compound  space group  case  theory  remark  result
ZrC  Fm-3m  Ni migration by the vacancy mechanism, on Zr's site, paired with a vacancy of Zr, rich limits set by the pure elements or spontaneous vacancies, ignoring other compounds  RPBE on r2SCAN geometries  the same calculation in r2SCAN missed its lab check; a lower path may be missing; diffusion in real samples may be far faster  Q with thermal equilibrium vacancies (Zr-rich limit) 8.37 eV; Q with thermal equilibrium vacancies (C-rich limit) 7.50 eV
dititanium nitride  P42/mnm  rhodium diffusion via vacancies, Ti sublattice, paired with V_Ti, rich limits at the elemental references or the onset of spontaneous vacancy formation, other compounds not considered  RPBE on r2SCAN geometries  the same calculation in r2SCAN missed its lab check; diffusion in real samples may be far faster  Q with thermal equilibrium vacancies (Ti-rich limit) 5.11 eV; Q with thermal equilibrium vacancies (N-rich limit) 3.34 eV
molybdenum monophosphide  P-6m2  nickel diffusion via vacancies, P sublattice, paired with V_P, rich limits at the elemental references or the onset of spontaneous vacancy formation, other compounds not considered  RPBE on r2SCAN geometries  the same calculation in r2SCAN missed its lab check; an upper bound; diffusion in real samples may be far faster  Q with thermal equilibrium vacancies (Mo-rich limit) 3.27 eV; Q with thermal equilibrium vacancies (P-rich limit) 4.52 eV
rhenium  P63/mmc  tin diffusion via vacancies, substitutional on the Re site, paired with V_Re  PBEsol on r2SCAN geometries  the same calculation in r2SCAN missed its lab check on differences between solutes  activation energy of diffusion with equilibrium vacancies 4.95 eV; E_a for diffusion at constant c_v 1.46 eV
columbium carbide  Fm-3m  platinum diffusion via vacancies, Nb sublattice, paired with V_Nb, rich limits at the elemental references or the onset of spontaneous vacancy formation, other compounds not considered  optB86b-vdW on r2SCAN geometries  the same calculation in r2SCAN missed its lab check; diffusion in real samples may be far faster  Q with thermal equilibrium vacancies (Nb-rich limit) 7.03 eV; Q with thermal equilibrium vacancies (C-rich limit) 6.91 eV
RuTi intermetallic  Pm-3m  zirconium diffusion via vacancies, Ti sublattice, paired with V_Ti, rich limits at the elemental references or the onset of spontaneous vacancy formation, other compounds not considered  PBEsol on r2SCAN geometries  the same calculation in r2SCAN missed its lab check; an upper bound; diffusion in real samples may be far faster  Q with thermal equilibrium vacancies (Ru-rich limit) 4.64 eV; Q with thermal equilibrium vacancies (Ti-rich limit) 6.15 eV
niobium nitride (Nb4N3)  I4/mmm  zirconium diffusion via vacancies, Nb sublattice, paired with V_Nb, rich limits at the elemental references or the onset of spontaneous vacancy formation, other compounds not considered  PBEsol on r2SCAN geometries  the same calculation in r2SCAN missed its lab check; diffusion in real samples may be far faster  Q with thermal equilibrium vacancies (Nb-rich limit) 6.03 eV; Q with thermal equilibrium vacancies (N-rich limit) 3.99 eV
Ni2Al3  P-3m1  Cu migration by the vacancy mechanism, on Ni's site, paired with a vacancy of Ni, rich limits set by the pure elements or spontaneous vacancies, ignoring other compounds  RPBE on r2SCAN geometries  the same calculation in r2SCAN missed its lab check; diffusion in real samples may be far faster  Q with thermal equilibrium vacancies (Ni-rich limit) 4.43 eV; Q with thermal equilibrium vacancies (Al-rich limit) 2.94 eV